Simulation summary

At the HSE06 on r2SCAN geometries level, an O atom (bonded to 3 In; to 4 In without the defect; 3.62 Å from the defect) at an O vacancy holding two H (charge 0; as two H on metals; the missing O was bonded to 2 In and 1 Ga; nearest metals In at 1.8 Å, Ga at 2.0 Å, In at 2.9 Å, Zn at 3.1 Å and In at 3.3 Å) in amorphous mixed oxide of indium, gallium and zinc in the atomic proportions 3:1:1 (remark: such values missed their lab check; a learned potential made the glass; includes a lasting rearrangement of the glass) shows an electric quadrupole coupling constant C_Q of the O-17 nucleus of 3.92 MHz. At the r2SCAN level, an O atom (bonded to 3 Ga; 3.48 Å from the defect) at an O vacancy holding one H (charge +1; as H on metal; the missing O was bonded to 3 Ga; nearest metals Ga at 1.9 Å, Ga at 2.2 Å, Ga at 2.2 Å, Ga at 3.2 Å and Ga at 3.4 Å) in amorphous Ga2O3 (remark: such values missed their lab check; a learned potential made the glass) shows an electric quadrupole coupling constant C_Q of the O-17 nucleus of 6.14 MHz and a ηQ of 0.55. According to ωB97M-V//ωB97X-D3(BJ), the gas-phase dissociation Ge(OH)(iPr-amd)⁻ (rearranged) → Ge(iPr-amd)⁻ (rearranged) + OH (iPr-amd: N,N'-diisopropylacetamidinato) (remark: not checked against measurements; the ion is at best metastable; a dipole-bound anion wouldn't show in this basis) has an E_diss at 0 K of 3.97 eV. According to r2SCAN-D4/SMD//B3LYP-D4 with 12 explicit outer waters, the aqueous equilibrium [Y(C6H6O7)(H2O)5]⁺ ⇌ [Y(C6H5O7)(H2O)5] + H⁺ (ligand, in any protonation state: citrate) (remark: the same calculation in ωB97M-V/SMD missed its lab check; the method's mean absolute error on like measurements is 2.6 log units) has an acid dissociation exponent at 25 °C of 3.8.